DFT results

HfZrS4 (P1) by LDA (remark: doubtful: it includes the strain energy of another functional's geometry) => total energy minus that of the C2/m configuration in which 33% of pairs are unlike 0.148 meV per atom